## W(110) without adsorbates, one impact of a neutral 50 eV Ar atom, impact at 75° to the surface normal on a slab at 0 K, incoming line at perpendicular distances of 1.83 and 1.43 Å from two uppermost W atoms, depth positive below the highest host atom and negative above
r²SCAN molecular dynamics results
remark: one trajectory, not a mean
distance between the projectile and the closest atom at time 153.4 fs: 4.60 Å

## Si0.5Ge0.5(100)-(2×1), with one Cl on each dimer atom, one impact of a neutral 50 eV Ar atom, incident at 55° from the normal, on a line that passes 1.64 Å from Cl 2.0 Å above the top and 1.44 Å from Cl 1.9 Å above the top, slab at 0 K, depths below the host's highest atom, negative above it
r²SCAN molecular dynamics results
remark: one trajectory, not a mean
distance between the projectile and the closest atom at time 0.8 fs: 3.69 Å
distance between the projectile and the closest atom at time 5 fs: 3.12 Å
distance between the projectile and the closest atom at time 9.2 fs: 2.59 Å
distance between the projectile and the closest atom at time 13.4 fs: 2.15 Å
distance between the projectile and the closest atom at time 17.8 fs: 1.88 Å
distance between the projectile and the closest atom at time 22.3 fs: 1.93 Å

## reconstructed clean β-Si$_3$N$_4$(0001), one impact of a neutral 25 eV Ar atom, θ = 0°, aim point 0.1 Å from the topmost Si, impact parameter 0.10 Å to an Si 0.6 Å below the top and 1.66 Å to an N at the top, T = 0 K, depth positive below the host's top atom, negative above
r²SCAN molecular dynamics results
remark: one trajectory, not a mean
distance between the projectile and the closest atom at time 56.2 fs: 2.90 Å
distance between the projectile and the closest atom at time 75.4 fs: 3.28 Å
distance between the projectile and the closest atom at time 95 fs: 3.42 Å
distance between the projectile and the closest atom at time 114.5 fs: 3.78 Å

## (2×1)-reconstructed germanium (100) surface with one chlorine atom bonded to each dimer atom, one impact of a neutral 25 eV Ar atom, perpendicular incidence, target point 0.1 Å from the highest Ge, line 0.70 Å from Cl lying 2.0 Å above the top and 0.10 Å from Ge lying at the top, substrate at 0 K, depth zero at the host's highest atom and negative above it
r²SCAN molecular dynamics results
remark: one trajectory, not a mean
distance between the projectile and the closest atom at time 41.6 fs: 2.71 Å
distance between the projectile and the closest atom at time 57 fs: 2.24 Å
distance between the projectile and the closest atom at time 92.3 fs: 2.81 Å
distance between the projectile and the closest atom at time 128.6 fs: 3.28 Å
distance between the projectile and the closest atom at time 209.6 fs: 3.20 Å
distance between the projectile and the closest atom at time 251.6 fs: 3.75 Å

## hydroxylated monoclinic HfO2(-111), with 2.3 terminal OH, 2.3 bridging OH and 2.3 H2O per nm², one impact of a neutral 50 eV Ar atom, incident along the normal, aimed at a point 0.1 Å from the highest Hf atom, on a line that passes 1.78 Å from O 1.0 Å below the top and 0.10 Å from Hf 2.1 Å below the top, slab at 0 K, depths below the host's highest atom, negative above it
r²SCAN molecular dynamics results
remark: the pseudopotentials make the closest collision's repulsion too high; one trajectory, not a mean
distance between the projectile and the closest atom at time 26.8 fs: 1.67 Å
distance between the projectile and the closest atom at time 34.1 fs: 2.63 Å
distance between the projectile and the closest atom at time 40.6 fs: 3.09 Å
distance between the projectile and the closest atom at time 47 fs: 3.18 Å
distance between the projectile and the closest atom at time 53.4 fs: 3.38 Å

## MgO(100) surface without adsorbates, one impact of a neutral 25 eV Ar atom, perpendicular impact 0.1 Å from the topmost atom (O), trajectory 0.09 Å from O at the top and 0.10 Å from Mg at −2.1 Å relative to the top, substrate T = 0 K, depth referenced to the highest host atom, negative values above it
r²SCAN molecular dynamics results
remark: one trajectory, not a mean
distance between the projectile and the closest atom at time 59.8 fs: 2.48 Å
distance between the projectile and the closest atom at time 81.1 fs: 2.84 Å
distance between the projectile and the closest atom at time 98.6 fs: 2.90 Å
distance between the projectile and the closest atom at time 116.4 fs: 2.68 Å
distance between the projectile and the closest atom at time 131.4 fs: 2.91 Å
distance between the projectile and the closest atom at time 146.4 fs: 3.49 Å

## TiN(100) surface without adsorbates, one impact of a neutral 25 eV Ar atom, incidence angle 0° from the normal, aimed 0.1 Å from the highest Ti, line passing an Ti (depth 0.2 Å) at 0.10 Å and an N (depth 2.2 Å) at 0.10 Å, 0 K, depths below the host's topmost atom, negative if above
r²SCAN molecular dynamics results
remark: one trajectory, not a mean
distance between the projectile and the closest atom at time 1.2 fs: 4.25 Å
distance between the projectile and the closest atom at time 7.1 fs: 3.60 Å
distance between the projectile and the closest atom at time 13 fs: 2.95 Å
distance between the projectile and the closest atom at time 18.9 fs: 2.30 Å
distance between the projectile and the closest atom at time 25.2 fs: 1.69 Å
distance between the projectile and the closest atom at time 29.9 fs: 1.53 Å

## (100)-oriented silicon with 10.2 × 10¹⁴ chlorine atoms/cm² added to its bare p(2×2) asymmetric-dimer surface, one impact of a neutral 50 eV Ar atom, θ = 0°, impact point 0.1 Å from the topmost atom, Cl, trajectory 0.10 Å from Cl sitting 1.0 Å above the top and 1.68 Å from top-level Si, T = 0 K, depth measured downward from the host's top atom, negative above it
r²SCAN molecular dynamics results
remark: one trajectory, not a mean
distance between the projectile and the closest atom at time 61.7 fs: 2.95 Å
distance between the projectile and the closest atom at time 102.9 fs: 3.18 Å
distance between the projectile and the closest atom at time 144.9 fs: 3.87 Å

## amorphous SiO$_2$ with 4.1 Si-CH$_3$ per nm², one impact of a neutral 25 eV Kr atom, incident along the normal, on a line that passes 0.98 Å from H 1.2 Å above the top and 1.54 Å from H 1.4 Å above the top, slab temperature 0 K, depth below the host's uppermost atom (above it counts as negative)
r²SCAN molecular dynamics results
remark: one trajectory, not a mean; a learned potential made the glass
distance between the projectile and the closest atom at time 1.3 fs: 3.08 Å
distance between the projectile and the closest atom at time 10.3 fs: 2.46 Å
distance between the projectile and the closest atom at time 19.3 fs: 2.07 Å
distance between the projectile and the closest atom at time 28.3 fs: 2.07 Å
distance between the projectile and the closest atom at time 35.8 fs: 1.98 Å
distance between the projectile and the closest atom at time 38.8 fs: 1.92 Å

## bare amorphous InGaZnO4, one impact of a neutral 15 eV Ar atom, incident along the normal, aimed at a point 0.1 Å from the middle of the widest gap between the top atoms, on a line that passes 1.13 Å from O 1.8 Å below the top and 1.83 Å from Zn 2.4 Å below the top, slab at 0 K, depths below the host's highest atom, negative above it
r²SCAN molecular dynamics results
remark: one trajectory, not a mean; a learned potential made the glass
distance between the projectile and the closest atom at time 58 fs: 2.20 Å
distance between the projectile and the closest atom at time 87.4 fs: 2.25 Å
distance between the projectile and the closest atom at time 165.4 fs: 2.80 Å
distance between the projectile and the closest atom at time 228.4 fs: 3.59 Å
distance between the projectile and the closest atom at time 270.4 fs: 4.26 Å

## freestanding 1LG, one impact of a neutral 25 eV Ar atom, arriving at 90° to the surface plane, directed at a point 0.1 Å from the center of the broadest gap among the uppermost atoms, line of approach 1.32 and 1.36 Å from two top carbon atoms, target at 0 K, depths beneath the host's outermost atom, negative toward the vacuum
r²SCAN molecular dynamics results
remark: one trajectory, not a mean
distance between the projectile and the closest atom at time 71.4 fs: 3.58 Å

## bare Cu(111), one impact of a neutral 25 eV Xe atom, incident along the normal, aimed at a point 0.1 Å from the highest Cu atom, on a line that passes 0.10 Å from Cu at the top and 1.36 Å from Cu 2.1 Å below the top, slab at 0 K, depths below the host's highest atom, negative above it
r²SCAN molecular dynamics results
remark: one trajectory, not a mean
distance between the projectile and the closest atom at time 64.8 fs: 2.22 Å
distance between the projectile and the closest atom at time 105 fs: 2.66 Å
distance between the projectile and the closest atom at time 236.6 fs: 2.99 Å
distance between the projectile and the closest atom at time 356.1 fs: 3.92 Å
distance between the projectile and the closest atom at time 430.3 fs: 3.63 Å
distance between the projectile and the closest atom at time 538 fs: 4.46 Å